CaHg3F8 (Pm-3m) | B3PW91 (remark: doubtful: it includes the strain energy of another functional's geometry) | alloy formation enthalpy from the Fm-3m parent compounds CaF<sub>2</sub> and HgF<sub>2</sub>: -0.826 meV/atom
ZrWGeSi3 (P4mm), on the lattice of TaWGeSi3 | HSE06 | near-Fermi-level density of states (DOS, window half-width ≈ 0.2 eV): 0.238 states/eV per atom